Compound; Symmetry; System; Theory; Remark; Calculated band gap [eV]
CaFeAs2O6; R3; -; OFR2; -; 0.4
Nb2Ta5; R-3m; -; DFT (LDA); -; 0.0
trigonal NiAg2; #164; -; SOGGA11; -; 0.0
AsO2; Pmna; at 6 GPa; HSE06+D3(BJ); -; 0.0
rhombohedral AsSb2Se4; #166; -; DFT-HSE06; -; 0.0
rhombohedral Tc2Ba6N6O; #148; -; DFT-HSE06; -; 0.0
tetragonal InCs3F6; #139; lattice fixed to that of Cs3TlF6; DFT-HSE06; -; 6.6
C16H12N8O2; P-1; -; SOGGA; -; 2.1
monoclinic Sn9CuAg2; #12; -; DFT-PBEsol; -; 0.0
Rb2MgZnF6; Fm-3m; -; DFT-HSE06; -; 8.1
monoclinic Ta2Mg2O7; #12; lattice fixed to that of Mg2V2O7; DFT-HSE06; -; 5.2
IrPd2Ge4; P-1; +2% uniaxial strain along [001], other dimensions held; DFT-PBEsol; doubtful: it relaxed to a cell whose proportions differ from the given one's by over 8%; 0.0